DFT results

F_O in low-density a-InGaZnO4 (4.75 g/cm³) (at an O site with original bond lengths of 1.95, 2.00 and 2.05 Å (Zn–O) and 2.06 Å (In–O)) was studied in DD-PBE0 (remark: a learned potential made the glass; not checked against measurements; one site in one model), where its reaction energy Er for occupying the vacant O site from ½F2 (charge state going from 0 to +1, electron chemical potential at the CBM, negative if downhill) equals -3.92 eV and its reaction energy Er for occupying the vacant O site from ½F2 (charge state going from +2 to +1, electron chemical potential at the CBM, negative if downhill) equals -5.50 eV.